First-principles data

AgLa2Pd [No. 11] / r²SCAN / plasma frequency: 3.78 eV / rms Fermi velocity: 4.02 ×10⁵ m/s / resistivity times mean free path: 14.9 ×10⁻¹⁶ Ω m² / lowest plasma frequency: 3.48 eV / highest plasma frequency: 4.12 eV / resistivity times mean free path along best axis: 12.5 ×10⁻¹⁶ Ω m²